{"compound": "4H-carborundum", "system": "F_{C}–Mg_{Si} complex, 4H polytype, charge 0, spin 1/2, on the hexagonal site of C and the quasi-cubic site of Si, about C1 symmetry, nucleus: Si with 3 C at 1.85 to 1.86 Å, with the most spin", "method": "PBEsol on HSE06 geometries", "remark": "this charge is never the stable one", "net spin within the atom's Voronoi cell [electrons]": 0.368}
{"compound": "monoclinic hafnium(IV) oxide", "space_group": "P2_1/c", "system": "Sc_{Hf}–W_{Hf} complex, charge 0, spin 1/2, about C1 symmetry, nucleus: Sc with 7 O at 2.05 to 2.31 Å, part of the defect, 3.26 Å from the atom with the most spin", "method": "r2SCAN on HSE06 geometries", "net spin within the atom's Voronoi cell [electrons]": 0.002}